Simulation summary

Task: estimate the SevenNet-l3i5 (machine-learned potential) result for SrMgInAl2 (space group Imm2, #44) (remark: without LO-TO splitting).
Answer: top optical phonon 265 cm-1

Q: What does r²SCAN give for ordered Ga0.6Al0.4P0.2Sb0.8 (space group R3m, #160) (remark: without LO-TO splitting)?
A: The top optical phonon is 349 cm-1.